DFT (PBEsol) gives a sheet of SnSO4 (-1% biaxial strain in its plane) an E_vac − E_CBM of 3.7 eV.
PBE+D3(BJ) predicts that V₂Pt₃SSe₉ [P3m1] (+0.75% shear deformation between [0001] and [1-100]) has a ⟨dNN⟩ of 2.499 Å, a shortest Pt–neighbor distance in the first coordination shell of 2.497 Å and a distance from platinum to the furthest atom in its first coordination sphere of 2.505 Å.
revTPSS predicts that CuGaO₂ [Cmc2₁] (under 2.5 GPa) (remark: doubtful) has a DOS within ~0.2 eV of EF of 0.096 states/eV per atom.
DFT (PBE) gives SnPb₇ [Pmm2] an E_form of 0.2 eV per atom.